DFT results

* Rb3Ce2AcTe6 (space group C2/m): r²SCAN+rVV10 Rb 4p orbital occupancy per atom 6.0, rubidium 4p band centre (filled states only, valence band top at zero) -11.47 eV, Ce 5d orbital occupancy per atom 1.7, Ce 4f orbital occupancy per atom 1.2, cerium 4f band centre (filled states only, valence band top at zero) -0.14 eV, Ac 6d orbital occupancy per atom 1.8